r2SCAN+rVV10 predicts that trigonal MoW3Te4Se4 [#156] has an elastic constant (C11) of 168 GPa, an elastic constant (C12) of 33.4 GPa, an elastic constant (C13) of 11.4 GPa, an elastic constant (C33) of 47.2 GPa, an elastic constant (C44) of 17.2 GPa and an elastic constant (C14) of 0.0 GPa.
r2SCAN meta-GGA gives stannite CdCu2GeS4 an elastic constant (C11) of 105 GPa, an elastic constant (C12) of 68.9 GPa, an elastic constant (C13) of 64.0 GPa, an elastic constant (C33) of 95.6 GPa, an elastic constant (C44) of 40.5 GPa and an elastic constant (C66) of 44.4 GPa.
r2SCAN meta-GGA predicts that orthorhombic Cr2Sc5C7 [#65] has an elastic constant (C11) of 384 GPa, an elastic constant (C12) of 67.9 GPa, an elastic constant (C13) of 35.6 GPa, an elastic constant (C22) of 325 GPa, an elastic constant (C23) of 82.4 GPa and an elastic constant (C33) of 313 GPa.
r2SCAN meta-GGA predicts that orthorhombic SnMgSr2S5 [#36] has an elastic constant (C44) of 22.1 GPa, an elastic constant (C55) of 30.0 GPa and an elastic constant (C66) of 25.6 GPa.